Calculated properties

[r²SCAN+rVV10] amorphous-phase MgAl₂O₄, reaction Mg-O + H2O → Mg-OH + H-O of one molecule with one Mg-O bond, at one 2.14 Å bond picked for a low product, with the attacked Mg bonded to 5 O, and the leaving O to 2 Al and 2 Mg at angles of 106°, 116° and 130° to the bond, in the product (remark: a learned potential made the glass; other bonds change too): Bader charge of the attacked Mg = 1.68 e, Bader charge of the leaving O = -1.51 e, Bader charge of the molecule's O = -1.47 e, Bader charge of the transferred H = 0.62 e